Relaxed structures from a DFT study of a Si vacancy near the interface of SiO2 on relaxed Si0.25Ge0.75(001)

They can include metastable forms and reference structures, such as a clean host or a free molecule. Learned potentials proposed many of the starting structures, and made any amorphous part.

A periodic cell (Ge70H4O72Si65, charge +1, net moment 1 μB), relaxed in r2SCAN:
211
Lattice="11.2212 0 0 0 11.2212 0 0.0683 0.5976 30.4881" pbc="T T T"
O 10.717 5.458 0.137
O 11.197 0.348 0.334
O 3.61 11.126 0.431
Ge 6.709 1.163 0.48
Ge 1.746 7.415 0.484
O 5.401 9.293 0.466
Si 4.845 4.798 0.705
Si 6.725 6.372 0.717
Si 1.013 1.516 0.841
Si 10.133 10.394 0.755
Si 9.691 4.461 0.901
Si 5.925 8.365 1.713
Si 2.811 0.378 1.813
Ge 5.725 2.926 1.927
Ge 2.963 5.801 1.873
Ge 0.146 8.655 1.919
Ge 8.392 0.182 2.002
Ge 11.075 3.02 2.167
Ge 8.37 5.757 2.309
Ge 4.222 1.606 3.322
Ge 1.502 4.41 3.332
Ge 4.345 7.257 3.282
Ge 7.101 9.821 3.305
Ge 1.619 10.027 3.293
Ge 9.915 7.287 3.394
Ge 9.734 1.57 3.531
Ge 7.071 4.196 3.572
Si 2.96 8.624 4.736
Ge 5.641 11.31 4.684
Ge 0.089 0.13 4.752
Si 2.881 3.009 4.757
Ge 0.08 5.801 4.772
Ge 5.628 5.751 4.79
Si 8.529 8.619 4.816
Si 8.478 2.941 4.995
Ge 1.481 1.606 6.128
Ge 1.516 7.24 6.118
Ge 7.113 7.181 6.136
Si 4.274 9.982 6.143
Ge 7.033 1.501 6.189
Si 4.227 4.372 6.164
Si 9.905 4.394 6.189
Si 9.902 9.986 6.166
Ge 2.896 0.169 7.547
Ge 5.682 8.607 7.54
Ge 0.078 2.999 7.57
Ge 5.635 2.974 7.566
Ge 2.875 5.785 7.555
Ge 8.511 5.778 7.58
Ge 0.077 8.609 7.567
Ge 8.513 11.357 7.58
Ge 4.248 1.595 9.011
Ge 9.877 1.601 8.985
Ge 1.489 4.382 8.994
Ge 7.09 4.365 8.984
Ge 4.261 7.216 8.966
Ge 9.879 7.213 9.003
Ge 1.494 9.996 9
Ge 7.094 9.978 8.993
Si 2.898 3.021 10.401
Si 8.512 2.996 10.385
Ge 0.062 5.769 10.403
Ge 5.651 5.787 10.388
Si 2.899 8.6 10.391
Si 8.479 8.607 10.391
Ge 0.069 11.406 10.416
Ge 5.685 11.394 10.417
Si 9.846 9.985 11.729
Ge 1.514 1.644 11.79
Ge 7.113 1.642 11.791
Si 4.254 4.402 11.773
Si 9.87 4.37 11.754
Ge 1.505 7.184 11.779
Ge 7.051 7.239 11.777
Si 4.268 9.978 11.751
Ge 8.47 5.771 13.103
Ge 11.229 8.583 13.096
Ge 2.949 11.404 13.144
Ge 0.093 3.063 13.196
Ge 5.683 3.092 13.179
Ge 2.899 5.756 13.244
Ge 5.616 8.623 13.234
Ge 8.519 11.387 13.159
Ge 1.452 9.977 14.441
Ge 9.844 7.142 14.533
Ge 4.346 1.644 14.587
Ge 9.927 1.606 14.551
Ge 7.087 10.027 14.608
Ge 7.057 4.519 14.653
Ge 4.194 7.213 14.732
Ge 1.485 4.413 14.757
Si 8.527 3.036 15.835
Si 8.522 8.608 15.886
Ge 0.137 11.393 15.932
Si 2.808 2.797 16.009
Si 2.675 8.619 16.004
Ge 11.243 5.892 16.132
Ge 5.764 11.473 16.065
Ge 5.755 6.013 16.177
Si 10.267 9.632 17.071
Ge 3.813 10.403 17.076
Si 2.07 0.859 17.166
Si 7.209 1.799 17.28
Si 0.751 7.923 17.31
Ge 9.935 4.184 17.363
Si 7.204 7.489 17.503
H 10.986 3.172 17.849
O 6.201 2.962 17.878
O 8.239 1.207 18.423
O 8.093 6.532 18.459
O 6.526 8.594 18.519
O 9.712 10.161 18.527
H 4.029 10.088 18.552
O 1.907 0.793 18.822
O 3.968 4.35 18.833
O 0.766 7.775 18.966
Si 5.172 3.234 19.104
Si 8.925 5.336 19.165
O 4.35 1.835 19.279
O 1.465 5.359 19.252
Si 8.89 11.269 19.369
Si 2.655 4.445 19.817
Si 2.855 1.578 19.874
O 10.179 6.011 19.946
Si 0.502 6.49 19.921
Si 6.642 9.249 20.007
O 7.608 10.54 20.036
O 2.076 2.975 20.082
O 7.952 4.574 20.224
O 9.927 0.688 20.456
O 5.165 9.699 20.539
Si 6.47 4.194 20.804
O 7.222 8.168 21.077
O 5.649 5.557 21.152
O 3.902 7.507 21.229
O 3.141 0.895 21.284
O 3.109 4.989 21.261
O 0.893 6.761 21.457
Si 4.231 6.019 21.765
Si 4.364 8.967 21.757
Si 10.493 11.444 21.916
O 6.622 3.295 22.141
O 9.961 9.929 22.064
O 0.874 11.385 22.201
O 3.054 9.75 22.268
Si 2.469 11.256 22.459
Si 6.949 8.096 22.679
O 5.473 8.748 22.946
O 9.849 1.198 23.021
Si 0.436 6.644 23.002
O 7.035 6.563 23.151
O 10.471 7.684 23.272
O 10.976 5.227 23.396
O 4.184 5.989 23.374
Si 9.668 9.054 23.382
O 8.07 8.896 23.513
Si 6.433 2.987 23.721
O 2.977 0.558 23.904
O 1.746 6.906 23.922
O 5.075 2.156 23.975
O 7.622 2.013 24.19
Si 9.207 1.832 24.354
O 6.434 4.394 24.54
Si 3.111 6.308 24.549
O 9.869 3.257 24.631
Si 7.133 5.861 24.603
Si 10.105 4.834 24.708
O 10.199 9.776 24.694
Si 4.032 1.317 24.879
O 8.71 5.638 24.891
O 2.818 4.934 25.333
O 3.798 7.376 25.549
O 9.471 0.884 25.634
O 6.423 6.881 25.665
O 3.199 2.377 25.764
Si 10.273 10.748 25.946
O 4.784 11.533 25.923
O 10.997 5.154 26.013
O 0.628 11.027 26.182
Si 3.266 3.84 26.42
Si 5.14 7.545 26.446
O 5.226 9.115 26.862
O 4.724 4.17 27.041
Si 4.526 10.549 27.2
O 9.652 10.023 27.258
O 2.918 10.431 27.372
Si 10.79 5.085 27.602
Si 1.462 11.079 27.563
O 2.277 3.865 27.677
O 5.021 6.686 27.819
O 1.465 1.39 28.036
O 9.291 5.59 27.971
O 11.019 3.569 28.173
Si 5.284 5.133 28.206
O 6.854 4.751 28.327
O 0.642 6.116 28.263
Si 1.263 2.918 28.474
O 5.07 11.135 28.638
Si 10.336 9.678 28.677
O 0.664 10.179 28.654
O 10.363 8.111 29.025
Si 8.118 5.427 29.061
Si 0.256 7.039 29.54
O 4.578 4.909 29.65
H 7.464 2.327 29.732
O 7.578 6.828 29.729
O 9.532 10.449 29.852
O 1.601 2.981 30.05
O 8.71 4.474 30.258
Si 5.13 11.326 30.266
H 2.82 9.03 30.439

A periodic cell (Ge70H4O72Si65), relaxed in r2SCAN:
211
Lattice="11.2212 0 0 0 11.2212 0 0.0683 0.5976 30.4881" pbc="T T T"
H 2.653 8.446 0
O 10.531 5.598 0.165
O 11.11 0.305 0.355
O 3.559 11.086 0.429
Ge 6.639 1.138 0.49
Ge 1.653 7.422 0.533
O 5.358 9.262 0.466
Si 4.782 4.804 0.693
Si 6.672 6.357 0.74
Si 0.96 1.479 0.758
Si 9.625 4.487 0.934
Si 10.072 10.354 0.853
Si 5.865 8.351 1.739
Si 2.741 0.367 1.798
Ge 5.637 2.916 1.928
Ge 2.898 5.801 1.892
Ge 8.316 0.174 2.042
Ge 0.079 8.64 2.012
Ge 11.06 3.02 2.11
Ge 8.281 5.73 2.363
Ge 4.134 1.597 3.341
Ge 4.274 7.256 3.32
Ge 1.557 10.041 3.348
Ge 1.433 4.406 3.363
Ge 7.014 9.822 3.354
Ge 9.686 1.598 3.529
Ge 9.824 7.269 3.463
Ge 6.964 4.18 3.619
Ge 5.548 0.092 4.73
Ge 11.22 0.141 4.788
Si 2.795 3.003 4.791
Ge 5.531 5.74 4.842
Ge 11.218 5.785 4.82
Si 2.884 8.629 4.785
Si 8.439 8.616 4.869
Si 8.405 2.94 5.02
Ge 6.956 1.502 6.246
Ge 1.394 1.607 6.182
Si 4.128 4.362 6.231
Ge 1.431 7.234 6.178
Ge 7.02 7.177 6.196
Si 4.189 9.983 6.211
Si 9.812 9.989 6.226
Si 9.816 4.39 6.253
Ge 2.797 0.172 7.608
Ge 5.539 2.972 7.633
Ge 11.206 2.996 7.629
Ge 2.773 5.782 7.628
Ge 8.413 5.779 7.642
Ge 5.593 8.605 7.603
Ge 11.202 8.606 7.631
Ge 8.416 11.354 7.647
Ge 4.174 7.214 9.044
Ge 4.145 1.584 9.103
Ge 9.788 1.601 9.062
Ge 1.379 4.378 9.083
Ge 6.988 4.374 9.067
Ge 9.769 7.219 9.09
Ge 1.396 10 9.078
Ge 7 9.969 9.081
Si 2.784 3.02 10.496
Si 8.397 2.991 10.451
Ge 5.56 5.806 10.487
Ge 11.144 5.753 10.49
Si 2.813 8.611 10.461
Si 8.372 8.616 10.501
Ge 5.578 11.376 10.508
Ge 11.182 11.407 10.506
Ge 1.395 7.192 11.81
Ge 1.392 1.639 11.913
Ge 7.015 1.63 11.876
Si 4.167 4.396 11.862
Si 9.713 4.357 11.866
Ge 6.954 7.256 11.929
Si 4.184 9.952 11.885
Si 9.73 10.012 11.851
Ge 11.143 8.59 13.146
Ge 11.106 3.026 13.312
Ge 5.61 3.084 13.273
Ge 8.321 5.748 13.27
Ge 2.775 5.771 13.264
Ge 2.876 11.414 13.252
Ge 8.376 11.409 13.317
Ge 5.52 8.63 13.442
Ge 1.356 9.983 14.502
Ge 9.775 7.158 14.587
Ge 4.325 1.621 14.705
Ge 1.347 4.41 14.72
Ge 9.701 1.641 14.795
Ge 4.059 7.126 14.842
Ge 6.89 4.494 14.858
Ge 6.978 10.103 14.868
Si 2.676 2.818 15.957
Si 8.437 8.549 15.997
Si 2.624 8.645 16.043
Ge 11.198 11.341 16.005
Ge 11.222 5.918 16.144
Si 8.363 3.143 16.2
Ge 5.703 0.423 16.444
Ge 5.358 5.738 16.448
Si 1.908 0.909 17.149
Si 10.253 9.513 17.18
Ge 3.666 10.452 17.192
Si 0.792 7.87 17.34
Si 6.968 7.354 17.428
Ge 9.946 4.353 17.537
Si 3.751 3.941 17.69
Si 7.247 2.014 17.969
H 10.957 3.3 18.019
O 7.651 6.262 18.412
O 6.554 8.635 18.395
O 8.49 1.112 18.542
O 2.702 4.902 18.521
H 3.721 10.124 18.687
O 9.953 10.066 18.705
O 1.82 1.146 18.788
O 4 2.693 18.806
O 0.952 7.658 18.982
O 6.687 2.955 19.233
Si 8.84 5.579 19.252
Si 9.103 11.18 19.502
Si 2.861 1.942 19.74
O 9.764 6.788 19.851
Si 6.776 9.198 19.892
Si 2.033 4.654 19.99
O 0.549 5.254 20.001
Si 0.14 6.82 20.103
O 7.812 10.414 20.099
O 1.969 3.108 20.416
O 5.349 9.741 20.43
O 8.119 4.753 20.459
O 10.069 0.656 20.602
Si 6.716 3.933 20.571
O 5.448 4.977 20.712
O 3.483 1.022 20.926
O 7.257 7.985 20.867
O 2.879 5.411 21.108
O 4.378 7.441 21.19
Si 4.352 5.862 21.547
O 0.509 7.386 21.561
Si 4.641 8.968 21.664
O 6.711 3.087 21.948
O 1.227 11.468 21.91
O 3.322 9.804 22.046
Si 10.835 11.483 21.98
Si 2.823 11.356 22.137
O 10.335 9.986 22.299
Si 7.105 7.953 22.479
O 5.771 8.837 22.853
O 6.94 6.424 22.959
Si 0.564 6.97 23.119
O 10.4 1.266 23.159
O 4.354 5.675 23.167
O 8.415 8.484 23.199
O 11.051 5.553 23.375
O 3.268 0.625 23.617
Si 6.692 2.877 23.559
O 2.075 6.903 23.64
Si 9.822 9.136 23.558
O 7.972 1.977 23.941
O 5.406 2.021 23.984
O 10.962 8.075 23.962
Si 9.532 1.964 24.324
Si 3.33 6.18 24.331
O 6.678 4.282 24.388
Si 7.198 5.82 24.447
O 10.033 3.467 24.482
Si 10.199 5.041 24.65
O 8.779 5.796 24.745
Si 4.215 1.278 24.762
O 9.514 10.061 24.817
O 2.907 4.91 25.224
O 3.997 7.293 25.29
O 6.522 6.819 25.549
O 3.336 2.363 25.569
O 9.749 1.209 25.745
O 4.791 11.458 25.877
O 11.005 5.324 26.017
Si 10.148 10.889 26.019
O 0.546 10.723 26.076
Si 3.312 3.788 26.308
Si 5.23 7.489 26.315
O 5.232 9.053 26.776
O 4.726 4.115 27.022
Si 4.504 10.472 27.146
O 2.886 10.344 27.263
O 9.545 10.286 27.393
Si 1.415 10.97 27.431
O 2.245 3.763 27.501
Si 10.763 5.094 27.592
O 1.367 1.331 27.72
O 5.049 6.639 27.681
O 10.982 3.532 28.021
O 9.256 5.568 27.973
Si 5.272 5.109 28.173
Si 1.207 2.825 28.288
O 6.833 4.716 28.34
O 0.616 6.034 28.371
O 0.641 10.219 28.645
O 4.993 11.046 28.613
Si 10.306 9.729 28.707
O 10.368 8.127 28.852
Si 8.088 5.408 29.078
Si 0.179 7.066 29.548
O 4.53 4.965 29.609
O 7.531 6.803 29.746
H 7.409 2.308 29.751
O 1.534 2.802 29.869
O 9.507 10.335 29.966
Si 5.071 11.28 30.25
O 8.682 4.458 30.271

A periodic cell (Ge70H4O72Si65, charge -1, net moment 1 μB), relaxed in r2SCAN:
211
Lattice="11.2212 0 0 0 11.2212 0 0.0683 0.5976 30.4881" pbc="T T T"
O 10.651 5.51 0.113
O 11.204 0.347 0.34
O 5.392 9.283 0.447
O 3.59 11.111 0.445
Ge 6.689 1.147 0.478
Ge 1.716 7.419 0.506
Si 4.836 4.81 0.712
Si 6.72 6.376 0.748
Si 1.018 1.524 0.839
Si 10.145 10.401 0.814
Si 9.686 4.481 0.924
Si 5.914 8.373 1.719
Si 2.8 0.382 1.833
Ge 5.712 2.923 1.928
Ge 2.954 5.807 1.889
Ge 8.384 0.187 2.024
Ge 0.143 8.66 1.968
Ge 11.085 3.032 2.167
Ge 8.36 5.754 2.343
Ge 4.222 1.598 3.348
Ge 4.346 7.259 3.306
Ge 7.093 9.819 3.328
Ge 1.625 10.031 3.337
Ge 1.506 4.407 3.368
Ge 9.912 7.279 3.442
Ge 9.74 1.58 3.553
Ge 7.061 4.183 3.601
Ge 5.641 11.306 4.716
Ge 0.08 0.13 4.783
Si 2.883 3.002 4.788
Ge 5.621 5.739 4.816
Ge 0.081 5.792 4.811
Si 2.961 8.622 4.77
Si 8.523 8.614 4.847
Si 8.478 2.937 5.022
Ge 7.045 1.485 6.234
Ge 1.488 1.592 6.169
Si 4.233 4.357 6.213
Si 9.91 4.379 6.236
Ge 1.526 7.224 6.166
Ge 7.116 7.164 6.175
Si 4.283 9.969 6.188
Si 9.902 9.972 6.212
Ge 2.901 0.155 7.588
Ge 0.084 2.983 7.611
Ge 5.647 2.957 7.609
Ge 2.877 5.768 7.607
Ge 8.514 5.764 7.621
Ge 0.08 8.592 7.611
Ge 5.687 8.59 7.58
Ge 8.516 11.342 7.628
Ge 9.9 1.572 9.042
Ge 7.116 4.335 9.045
Ge 4.284 7.189 9.025
Ge 4.261 1.57 9.068
Ge 1.497 4.354 9.056
Ge 9.889 7.188 9.063
Ge 7.106 9.947 9.051
Ge 1.511 9.971 9.053
Si 8.546 2.97 10.446
Ge 5.669 5.751 10.441
Si 2.919 8.58 10.445
Si 2.906 2.992 10.459
Ge 0.057 5.732 10.467
Si 8.487 8.581 10.451
Ge 0.085 11.378 10.473
Ge 5.693 11.366 10.471
Ge 7.137 1.613 11.842
Si 4.27 4.365 11.84
Ge 1.52 7.149 11.82
Ge 7.088 7.179 11.845
Si 4.298 9.938 11.834
Si 9.862 9.96 11.796
Ge 1.535 1.602 11.869
Si 9.908 4.317 11.866
Ge 11.245 8.54 13.139
Ge 5.726 3.065 13.237
Ge 8.467 5.695 13.207
Ge 2.976 11.376 13.228
Ge 8.539 11.381 13.23
Ge 0.142 3.013 13.33
Ge 2.907 5.734 13.291
Ge 5.628 8.541 13.297
Ge 1.454 9.937 14.494
Ge 9.892 7.076 14.584
Ge 7.138 9.945 14.63
Ge 4.411 1.606 14.655
Ge 9.907 1.599 14.689
Ge 7.009 4.51 14.785
Ge 4.236 7.112 14.808
Ge 1.614 4.342 14.879
Si 8.55 8.525 15.935
Si 8.473 3.044 15.999
Si 2.716 8.568 16.014
Ge 0.128 11.333 16.011
Ge 5.798 11.378 16.094
Si 3.083 2.849 16.238
Ge 0.079 5.811 16.183
Ge 5.501 5.733 16.421
Si 10.334 9.49 17.134
Ge 3.789 10.386 17.103
Si 2.071 0.878 17.176
Si 0.845 7.82 17.328
Si 7.296 1.586 17.382
Si 7.033 7.403 17.367
Ge 9.924 4.221 17.516
H 10.924 3.174 18.031
O 8.555 0.907 18.232
Si 4.389 3.69 18.218
O 7.84 6.419 18.371
O 6.46 8.598 18.386
H 3.986 10.087 18.584
O 9.886 9.877 18.684
O 1.828 0.855 18.833
O 3.251 4.713 18.857
O 4.071 2.22 18.988
O 0.934 7.664 18.989
O 5.8 3.952 19.096
Si 8.824 5.494 19.225
Si 9.024 11.065 19.357
O 0.806 5.171 19.737
Si 2.805 1.689 19.824
Si 6.628 9.207 19.871
O 9.868 6.519 19.954
Si 0.251 6.654 20.05
O 7.65 10.457 19.969
Si 2.207 4.476 20.066
O 1.91 2.93 20.353
O 7.929 4.745 20.371
O 5.177 9.691 20.447
O 9.959 0.569 20.48
Si 6.36 4.356 20.56
O 7.178 8.089 20.923
O 3.349 0.914 21.132
O 5.442 5.587 21.084
O 3.772 7.557 21.161
O 2.831 5.099 21.419
O 0.66 7.057 21.556
Si 4.064 6.077 21.737
Si 4.36 8.978 21.656
O 6.295 3.259 21.777
Si 10.637 11.414 21.905
O 1.024 11.503 22.032
O 3.114 9.817 22.217
O 10.238 9.872 22.175
Si 2.605 11.348 22.326
Si 6.954 8.098 22.526
O 5.472 8.706 22.831
O 10.03 1.147 23.049
O 7.123 6.594 23.05
Si 0.333 6.725 23.094
O 8.035 9.011 23.292
Si 6.392 3.013 23.38
O 10.924 5.256 23.382
O 4.136 6.121 23.354
Si 9.634 9.088 23.44
O 10.346 7.668 23.568
O 7.73 2.182 23.721
O 3.025 0.635 23.808
O 5.176 2.081 23.876
O 1.678 6.944 23.969
Si 9.217 1.875 24.228
O 6.356 4.403 24.235
Si 7.081 5.839 24.47
Si 3.065 6.35 24.544
O 9.939 3.241 24.632
Si 10.067 4.832 24.697
Si 4.095 1.338 24.805
O 9.954 9.809 24.812
O 8.617 5.532 24.883
O 2.808 4.948 25.294
O 6.34 6.843 25.538
O 9.235 0.953 25.567
O 3.731 7.387 25.588
O 3.299 2.425 25.69
O 4.794 11.543 25.877
O 10.944 5.21 26
Si 10.09 10.868 25.978
O 0.458 11.164 26.15
Si 3.301 3.872 26.38
Si 5.124 7.55 26.398
O 5.199 9.13 26.796
O 4.747 4.245 27.004
Si 4.47 10.553 27.136
O 2.843 10.454 27.196
O 9.534 10.193 27.343
Si 1.401 11.124 27.469
O 2.316 3.866 27.643
Si 10.779 5.107 27.593
O 5.094 6.731 27.798
O 1.502 1.417 27.98
O 9.283 5.588 27.992
O 11.045 3.582 28.126
Si 5.303 5.173 28.204
O 6.859 4.748 28.349
O 0.634 6.127 28.264
Si 1.288 2.935 28.445
O 0.638 10.225 28.581
O 4.955 11.102 28.614
Si 10.31 9.734 28.684
O 10.366 8.148 28.94
Si 8.119 5.422 29.094
Si 0.23 7.073 29.527
O 4.569 4.963 29.633
H 7.451 2.306 29.73
O 7.58 6.823 29.756
O 9.546 10.431 29.92
O 1.601 2.973 30.024
Si 5.091 11.308 30.249
O 8.711 4.464 30.282
H 2.784 9.033 30.442

A periodic cell (Ge70H4O72Si65, charge -3, net moment 1 μB), relaxed in r2SCAN:
211
Lattice="11.2212 0 0 0 11.2212 0 0.0683 0.5976 30.4881" pbc="T T T"
O 10.604 5.544 0.104
O 11.15 0.316 0.312
O 5.405 9.294 0.425
O 3.595 11.11 0.413
Ge 6.694 1.172 0.516
Ge 1.701 7.423 0.52
Si 4.865 4.854 0.74
Si 6.716 6.393 0.68
Si 0.993 1.462 0.813
Si 10.103 10.372 0.825
Si 9.667 4.476 0.901
Si 5.91 8.353 1.689
Si 2.786 0.358 1.804
Ge 5.69 2.951 1.907
Ge 2.953 5.8 1.851
Ge 0.105 8.655 1.947
Ge 8.369 0.181 2.016
Ge 11.083 3.022 2.105
Ge 8.323 5.751 2.296
Ge 4.19 1.611 3.301
Ge 1.481 4.413 3.317
Ge 4.32 7.27 3.26
Ge 7.056 9.817 3.298
Ge 1.589 10.028 3.309
Ge 9.869 7.274 3.402
Ge 9.723 1.597 3.513
Ge 7.022 4.204 3.572
Ge 0.043 0.137 4.725
Ge 5.598 0.095 4.663
Si 2.841 3.007 4.734
Si 2.917 8.632 4.723
Ge 0.046 5.79 4.755
Ge 5.576 5.757 4.754
Si 8.483 8.613 4.804
Si 8.45 2.949 4.965
Ge 1.448 1.595 6.114
Si 4.188 4.371 6.142
Ge 1.482 7.233 6.107
Ge 7.071 7.168 6.126
Si 4.236 9.983 6.134
Si 9.863 9.979 6.148
Ge 7.007 1.497 6.17
Si 9.876 4.384 6.183
Ge 2.86 0.161 7.532
Ge 5.594 2.971 7.533
Ge 2.831 5.773 7.539
Ge 0.032 8.599 7.545
Ge 5.64 8.6 7.516
Ge 0.042 2.99 7.551
Ge 8.473 5.766 7.561
Ge 8.471 11.349 7.559
Ge 4.209 1.594 9.001
Ge 9.843 1.586 8.972
Ge 7.05 4.346 8.97
Ge 1.451 4.366 8.992
Ge 4.229 7.198 8.953
Ge 9.842 7.198 8.998
Ge 1.458 9.979 8.985
Ge 7.056 9.96 8.981
Si 2.853 3.011 10.401
Si 8.47 2.981 10.363
Ge 11.234 5.747 10.4
Ge 5.607 5.762 10.37
Si 2.861 8.583 10.371
Si 8.428 8.585 10.377
Ge 0.029 11.391 10.395
Ge 5.64 11.384 10.391
Si 4.236 9.956 11.734
Si 9.811 9.962 11.71
Ge 1.462 1.621 11.794
Ge 7.072 1.625 11.775
Si 9.82 4.342 11.757
Si 4.218 4.383 11.784
Ge 1.485 7.151 11.77
Ge 7.019 7.196 11.773
Ge 8.396 5.704 13.125
Ge 11.191 8.55 13.063
Ge 2.933 11.4 13.127
Ge 8.475 11.368 13.136
Ge 0.039 3.055 13.208
Ge 5.661 3.072 13.182
Ge 5.546 8.562 13.204
Ge 2.871 5.747 13.263
Ge 1.415 9.956 14.394
Ge 9.81 7.105 14.504
Ge 7.068 9.943 14.542
Ge 9.847 1.592 14.566
Ge 4.284 1.652 14.59
Ge 6.947 4.538 14.721
Ge 1.519 4.309 14.764
Ge 4.236 7.141 14.778
Si 8.404 3.003 15.88
Si 2.648 8.584 15.942
Si 8.488 8.555 15.88
Ge 0.109 11.377 15.893
Ge 5.72 11.38 15.96
Ge 11.241 5.837 16.069
Si 3.018 2.972 16.162
Ge 5.458 5.735 16.417
Si 2.055 0.985 16.986
Si 10.244 9.607 17.005
Ge 3.719 10.425 16.999
Si 0.721 7.885 17.232
Si 7.074 1.669 17.279
Ge 9.894 4.169 17.339
Si 7.079 7.375 17.37
O 5.882 2.624 17.905
H 10.926 3.153 17.865
O 8.118 1.095 18.445
O 8.029 6.508 18.403
O 6.482 8.538 18.438
O 9.753 10.15 18.501
H 3.946 10.161 18.493
O 1.863 0.936 18.671
O 0.761 7.734 18.902
Si 4.754 2.888 19.041
O 3.896 4.322 19.08
Si 8.882 5.353 19.12
Si 8.874 11.195 19.349
O 1.372 5.31 19.447
Si 2.88 1.649 19.702
Si 0.426 6.537 19.928
Si 6.646 9.123 19.924
Si 2.564 4.406 20.02
O 10.098 6.071 19.961
O 7.675 10.365 20.069
O 7.921 4.567 20.194
O 2.015 2.918 20.293
O 9.894 0.668 20.45
O 5.726 2.969 20.369
O 5.19 9.616 20.498
O 3.286 0.764 21.004
Si 6.605 4.143 21.026
O 7.159 7.98 20.986
O 5.621 5.421 21.212
O 3.931 7.445 21.313
O 0.793 6.992 21.443
O 3.001 5.009 21.459
Si 4.409 8.931 21.744
Si 4.244 5.947 21.842
Si 10.582 11.503 21.875
O 10.126 9.973 22.11
O 0.986 11.5 22.093
O 3.126 9.767 22.262
Si 2.598 11.313 22.287
O 7.07 3.536 22.452
Si 6.969 7.991 22.592
O 5.541 8.723 22.921
O 9.954 1.24 23.021
Si 0.55 6.832 23.02
O 7.026 6.494 23.181
O 8.152 8.78 23.323
O 11.083 5.419 23.402
Si 9.706 9.139 23.411
O 4.31 5.931 23.46
O 10.717 7.916 23.561
O 3.146 0.713 23.697
O 1.932 7.013 23.841
Si 6.664 3.054 23.931
O 5.269 2.245 24.02
Si 9.387 1.925 24.367
O 7.774 1.979 24.41
O 9.903 3.43 24.43
Si 3.216 6.365 24.57
Si 10.196 4.976 24.678
Si 7.234 5.926 24.681
O 9.807 10.002 24.739
Si 4.121 1.408 24.798
O 6.63 4.42 24.828
O 8.836 5.829 24.889
O 2.798 5.056 25.401
O 3.908 7.451 25.542
O 3.251 2.484 25.628
O 9.879 1.153 25.702
O 6.539 6.995 25.7
O 4.756 11.587 25.891
O 11.06 5.15 26.023
Si 10.309 10.845 25.979
O 0.702 10.742 26.105
Si 3.27 3.892 26.407
Si 5.231 7.617 26.468
O 5.311 9.193 26.86
O 4.705 4.228 27.06
Si 4.563 10.606 27.194
O 9.652 10.233 27.324
O 2.965 10.401 27.371
Si 1.486 11 27.506
O 2.257 3.807 27.634
Si 10.8 5.062 27.61
O 1.397 1.357 27.794
O 5.072 6.737 27.814
O 9.289 5.551 27.929
O 11.003 3.526 28.135
Si 5.289 5.177 28.236
O 6.853 4.765 28.315
O 0.649 6.065 28.304
Si 1.236 2.839 28.397
O 5.083 11.209 28.62
Si 10.35 9.721 28.697
O 0.686 10.214 28.667
O 10.401 8.124 28.851
Si 8.129 5.425 29.054
Si 0.239 7.067 29.528
H 7.44 2.307 29.746
O 4.567 4.968 29.659
O 7.624 6.841 29.693
O 9.531 10.374 29.915
O 1.608 2.816 29.953
O 8.717 4.458 30.232
Si 5.135 11.347 30.277
H 2.758 9.035 30.428
